Computed values

RuRbO3 (Pm-3m)
functional: DFT-r2SCAN
density: 6.40 g/cm³
energy above competing phases: 135 meV/atom
cohesive energy: 4.37 eV/atom